First-principles data

Compound, Space group, Case, Functional, Remark, Result
electron-induced heterolytic cleavage of gas-phase WBr into the W cation and the Br anion, -, -, CCSD(T)//ωB97X-D3(BJ), "not checked against measurements; includes a large, rough spin-orbit shift", thermochemical threshold at 0 K 7.91 eV
aqueous cleavage of the Si-N bond of Si(OPO(OH)2)(OH)2-NHSiH3 (a cluster model of nitride in phosphoric acid) by F⁻, -, "with 3 extra explicit water molecules and 1 M etchant, via an associative route", B3LYP-D4/C-PCM, this method missed its lab check; ωB97M-V's Si-N barriers are far below those from measured etch rates, Gibbs free energy increase at 25 °C between the two points that define the ωB97M-V barrier 28.5 kJ mol⁻¹
NH3 adsorbed on the Ru(0001) surface with 1.9 preadsorbed EtCp ligands per nm², -, supercell area of 1.59 nm², rev-vdW-DF2, this method missed its lab check on clean surfaces, adsorption energy E_ads (negative = bound) -0.80 eV
Si–H oxidation in Si(GeH3)2(OH)–H (SiGe cluster model) by H2O2(aq), -, "stepwise oxidative pathway, 1 M etchant, 3 added explicit waters", ωB97M-V/SMD//B3LYP-D4, this method missed its lab check, "electronic energy ΔE of the prereaction complex referenced to the free reactants -36.8 kJ mol⁻¹; ΔE_elec of TS1 (Si–O formation, H transfer) vs. separated reactants 21.7 kJ mol⁻¹; electronic energy of the intermediate adduct with respect to the isolated reactants 21.1 kJ mol⁻¹; electronic energy of the second transition state relative to the separated reactants (H-O forms, Si-H breaks, O-O breaks and H transfer) 68.5 kJ/mol; electronic energy of the post-reaction complex with respect to the separated reactants -483.1 kJ mol⁻¹"
2H-WSe2, P63/mmc, interstitial Zn, G₀W₀@r2SCAN + r2SCAN+rVV10 relaxation energies, a lower state may be missing; not converged with the cell's size; not checked against measurements, trap level Et − Ev (2+/+) 0.41 eV; trap level Et − Ev (+/0) 0.78 eV
gaseous SiCl, -, name: chlorosilylidyne radical, ωB97M-V//ωB97X-D3(BJ), -, IP_ad 7.12 eV; EA (adiabatic) 1.11 eV
wurtzite GaN, P63mc, "pair made of substitutional silicon on the gallium site and a gallium monovacancy, charge +1, spin 3/2, about C1 symmetry, nucleus: Ga with 4 N at 1.92 to 1.98 Å, 4.75 Å from the atom with the most spin", DD-PBE0 on HSE06 geometries, a state with opposed spins is lower; the ground state is unsure; the isotropic part lacks core polarization, isotropic hyperfine parameter a(⁶⁹Ga) -33.5 MHz; ⁶⁹Ga anisotropic hyperfine parameter b (A∥ = a + 2b) 0.25 MHz
corundum (Al2O3), -, "substitutional carbon on the aluminum site, at the chemical-potential limit giving the lowest formation energy, Δμ(C) = 0 eV, Δμ(Al) = -5.2 eV (elemental references)", r2SCAN with HSE06 band edges, an unsure finite-size correction; not checked against measurements, charge-state -4 formation energy (EF at the VB maximum) 27.96 eV; charge-state -5 formation energy (EF at the VB maximum) 34.81 eV
"clean NiSi(010) (Pnma setting, b the shortest axis)", -, "Cl atom (bonded to Ti) of intact adsorbed TiCl4, surface coverage 0.89 nm⁻²", r2SCAN ΔSCF on r2SCAN+rVV10 geometries, "not checked against measurements; the thin slab distorts; the surface is metastable, as it has a lower form; may be in another magnetic state; at best metastable, as a reacted form is lower", "BE(Cl 2p3/2) + Φ(adsorbate-free surface) − BE(Cl 2p3/2, Cl bonded to Ti in TiCl4 gas) -3.32 eV; Cl 2p3/2 BE shift, initial-state part (adsorbate-free surface WF added, reference: Cl bonded to Ti in gas-phase TiCl4) -0.54 eV; electronic relaxation part of the work-function-corrected chlorine 2p3/2 XPS shift vs. Cl attached to Ti in TiCl4 vapour (Φ of the adsorbate-free surface added) -2.78 eV"
Rh, Fm-3m, "pulled along [111] under a steady isostatic pressure of 8 GPa, otherwise free to deform, stress and strain zeroed after pressurization", r²SCAN, "run without spin, though a magnetic state lies lower at the highest stress; past the first instability in r2SCAN", volumetric strain at a tensile strain of 10% 6.3 %; volumetric strain at a tensile strain of 12.5% 8.0 %; volumetric strain at a tensile strain of 15% 9.6 %; volumetric strain at a tensile strain of 17.5% 11.4 %; volumetric strain at a tensile strain of 20% 13.1 %; volumetric strain at a tensile strain of 22.5% 14.8 %
H penetration into CoSi2(110) (Co/Si termination), -, "without tunnelling corrections, from the most favourable surface site to the most favourable site in the first 2.15 Å below the surface, 1.2 H atoms/nm²", RPBE + harmonic transition-state theory on rescaled rev-vdW-DF2 geometries and vibrations, not checked against measurements, log10 k (k in s⁻¹) at 200 °C 2.0; log10 k (k in s⁻¹) at 300 °C 3.9; log10 k (k in s⁻¹) at 400 °C 5.3
H-covered 4H-SiC(11-20), -, "reaction SiH2(g) + H* → SiH3* (insertion in a surface bond) at a surface Si atom, 1.07 nm² supercell", ωB97M-V//r2SCAN+rVV10 with a CCSD(T) cluster correction, not checked against measurements; a structure isn't fully relaxed, apparent barrier referenced to separated reactants -0.66 eV
gas-phase reaction InMe3(PMe3) → InMe3 + PMe3, -, -, PBE0-D3(BJ), this method missed its lab check, BDE_298 73.3 kJ mol⁻¹; ΔS_rxn at 298 K and 1 bar 152 J/(mol K)
reaction HfCl4(g) + e⁻ → HfCl3⁺(g) + Cl(g) + 2e⁻, -, -, B2GP-PLYP-D3(BJ)//ωB97X-D3(BJ), not checked against measurements, thermochemical threshold at 0 K 13.01 eV
dissociative electron attachment to gas-phase CrOBr3 yielding Br⁻ and CrOBr2, -, -, r2SCAN-D4//ωB97X-D3(BJ), not checked against measurements, thermochemical threshold at 0 K -1.12 eV
2×1-reconstructed Si(100) with both atoms of each dimer terminated by one Cl apiece, -, "reaction B2H6 → B2H5* + H* (opening one of the surface's Si-Si bonds), surface cell area 1.18 nm²", rev-vdW-DF2//r2SCAN+rVV10, not checked against measurements, energy of the adsorbed products relative to the separated reactants 0.87 eV